DFT results

Fe3Al in Immm / DFT (r2SCAN) / field gradient Vzz (Al) 1.03 ×10²¹ V/m² / field gradient's asymmetry (Al) 0.25 / quadrupole coupling size (Al) 3.64 MHz / highest NQR line (Al) 1.08 MHz
TaNbInC in P-6m2 / DFT (r2SCAN) / field gradient Vzz (Ta) 11.1 ×10²¹ V/m² / field gradient's asymmetry (Ta) 0.00 / quadrupole coupling size (Ta) 850 MHz / highest NQR line (Ta) 182 MHz / field gradient Vzz (Nb) 4.06 ×10²¹ V/m² / field gradient's asymmetry (Nb) 0.00
Sr5Ca3Te8 in R-3m / r²SCAN+rVV10 / field gradient Vzz (Ca) 0.119 ×10²¹ V/m² / field gradient's asymmetry (Ca) 0.85 / quadrupole coupling size (Ca) 0.118 MHz / highest NQR line (Ca) 0.023 MHz
LaZnAl in Imma / DFT (r2SCAN) / field gradient Vzz (La) 5.34 ×10²¹ V/m² / field gradient's asymmetry (La) 0.96 / quadrupole coupling size (La) 26.6 MHz / highest NQR line (La) 5.14 MHz / field gradient Vzz (Zn) 1.53 ×10²¹ V/m² / field gradient's asymmetry (Zn) 0.87
RhZn4 in I4/m / DFT (r2SCAN) / field gradient Vzz (Rh) 3.54 ×10²¹ V/m² / field gradient's asymmetry (Rh) 0.00 / field gradient Vzz (Zn) -4.09 ×10²¹ V/m² / field gradient's asymmetry (Zn) 1 / quadrupole coupling size (Zn) 12.1 MHz / highest NQR line (Zn) 3.19 MHz
K4Y3PaS8 in R-3m / r²SCAN+rVV10 / field gradient Vzz (Y) 1.82 ×10²¹ V/m² / field gradient's asymmetry (Y) 0.57
SrAg2ZnAl in Imm2 / DFT (r2SCAN) / field gradient Vzz (Sr) -1.40 ×10²¹ V/m² / field gradient's asymmetry (Sr) 0.59 / quadrupole coupling size (Sr) 10.3 MHz / highest NQR line (Sr) 1.67 MHz / field gradient Vzz (Zn) 2.59 ×10²¹ V/m² / field gradient's asymmetry (Zn) 0.14
HfTi2Nb2 in P21/m / DFT (r2SCAN) / field gradient Vzz (Hf) 3.97 ×10²¹ V/m² / field gradient's asymmetry (Hf) 0.39 / quadrupole coupling size (Hf) 323 MHz / highest NQR line (Hf) 68.2 MHz